Calculated properties

Task: estimate the HSE06 on r2SCAN geometries result for an O atom (bonded to 2 In and 1 Ga; 3.01 Å from the defect) at interstitial H (charge -1; as H on metal; nearest metals Ga at 1.6 Å, Zn at 2.2 Å, Zn at 2.6 Å, Ga at 3.1 Å and Ga at 3.2 Å) in a-InGaZnO (In:Ga:Zn = 1:2:1) (remark: such values missed their lab check; a learned potential made the glass; usually not the lowest form at this charge; includes a lasting rearrangement of the glass).
Answer: quadrupole coupling C_Q of ¹⁷O 5.62 MHz

Task: estimate the r2SCAN result for an arsenic–carbon defect pair (As<sub>C</sub>–C<sub>i</sub>) in cubic diamond (carbon) (charge -1, Cs symmetry, local vibrational mode: the highest of 5 found about its light atoms, mainly a stretch of C-C) (remark: the defect has a further local mode, which wasn't calculated).
Answer: share of the mode's kinetic energy (on the defect's C) 0.59, share of the mode's kinetic energy (on a C 1.33 Å from the defect's C) 0.34, share of the mode's kinetic energy (on a C 1.38 Å from the defect's C) 0.07 and angle of the motion from a ⟨111⟩ direction (for the defect's C) 26 degrees

Task: estimate the HSE06 + one-dimensional multiphonon theory result for Al on Si's site next to C on Si's site in β-Si3N4 in P63/m (net spin 1 μB at charge -2 and 0 μB at charge -3) (remark: the pair isn't bound at some charges; from an extrapolated curve; other routes probably dominate; such values missed their lab check badly, and real capture can be far faster).
Answer: direct multiphonon capture cross-section at 300 K (hole capture at charge -3) 3.3e-22 cm², direct multiphonon capture cross-section at 150 K (hole capture at charge -3) 4.1e-22 cm², direct multiphonon capture cross-section at 450 K (hole capture at charge -3) 6.2e-22 cm², direct multiphonon capture coefficient at 300 K (hole capture at charge -3) 3.8e-15 cm³/s and activation energy of the capture cross-section near 300 K (hole capture at charge -3) 0.02 eV

Task: estimate the r2SCAN+rVV10 result for the band of the O-C stretch of CH3 bonded to O (the higher in wavenumber of 2 such; one mode per cell) at the reacting site after the step O-Hf(OMe)3* → O-HfH(OMe)2* + H2C=O (earlier: Hf(OMe)4 monomer binds at O-H and loses OMe as MeOH) on α-cristobalite SiO<sub>2</sub>(101) with a single-silanol density of 4.9 nm⁻² (supercell cross-section 1.6 nm²) (remark: the product may have lower forms).
Answer: mean length of the stretching bonds 1.417 Å and Cartesian force constant between the bond's two atoms (along the bond) 20.8 eV/Å²

Task: estimate the binary-encounter-Bethe (BEB) theory on G0W0 levels//ωB97X-D3(BJ) result for gaseous Nb(NMe2)4 (name: tetrakis(dimethylamido)niobium) (remark: not checked against measurements).
Answer: total electron-impact ionization cross section at 50 eV 40.6 Å², total electron-impact ionization cross section at 70 eV 42.5 Å², total electron-impact ionization cross section at 100 eV 41.0 Å², total electron-impact ionization cross section at 200 eV 32.3 Å², total electron-impact ionization cross section at 500 eV 18.8 Å² and total electron-impact ionization cross section at 1000 eV 11.4 Å²

Task: estimate the r2SCAN+rVV10//rev-vdW-DF2 result for adsorbed AlI<sub>3</sub> on the Al-terminated (110) surface of Al<sub>3</sub>Ti at a preadsorbed Al coverage of 17.1 atoms nm⁻² (cell cross-section 1.4 nm^2) (remark: the same calculation in rev-vdW-DF2 missed its lab check on clean surfaces; the surface itself rearranges).
Answer: adsorption energy (negative if bound) -1.40 eV

Task: estimate the DLPNO-CCSD(T)/CBS//B3LYP-D4 plus ωB97M-V/SMD solvation result for the aqueous reaction S(O)2(OH)(OOH) + H16Si10 (SMILES [SiH2]1[SiH]2[SiH2][SiH]3[SiH2][SiH]1[SiH2][SiH]([SiH2]2)[SiH2]3) → H2SO4 + H16OSi10 (SMILES O[Si]12[SiH2][SiH]3[SiH2][SiH]([SiH2][SiH]([SiH2]3)[SiH2]1)[SiH2]2) (1 M undissociated species in pure water, implicit solvent only) (remark: checked against only a few measurements).
Answer: Gibbs energy of reaction at 25 °C -424.2 kJ/mol

Q: What does RPBE//rev-vdW-DF2 give for the reaction TiCpCl3* + H* → TiCl3* + CpH* on Si/Ti-terminated C54-TiSi2(131) (axes a < b < c) (remark: this method puts whole depositions too far uphill)?
A: The reaction energy (each species adsorbed separately) is -0.92 eV.